With r2SCAN meta-GGA, we obtain for Ta18Al6C12O in P-62m (no spin) a volume of 13.0 A^3/atom.
With r2SCAN meta-GGA, we obtain for Pd6Ca5Ge6 in Im-3m a density of 6.26 g cm⁻³, an E_hull (compound itself excluded from the hull) of -23 meV per atom, an E_coh per atom of 4.25 eV atom⁻¹ and a density of states at the Fermi level of 0.30 per eV per atom.
Calculations on Al2Sr3O6 in P1 with an optimally tuned hybrid (PBE-based) yield a tuned fraction of short-range exact exchange of 31.5 % and a spread Ω of the Wannier function used in the optimal tuning of 1.16 Å².
With HSE06 hybrid DFT, we obtain for ZrMg2O4 in P4_122 a volume of 11.8 A^3/atom.